Computed values

When lead sulfide(11-20) (space group P63/mmc) (film 8.1 angstroms in thickness) is calculated with HSE06 hybrid DFT, the E_vac − E_VBM is 4.83 eV. In experiments on PbS (Fm-3m), the ionisation energy is 5 eV (photoemission threshold).
We ran DFT (PBEsol) on the (10-10) surface of CrRh2 (space group P-62m) (18.4 Å film) and found that its specific surface energy is 2.71 J/m^2.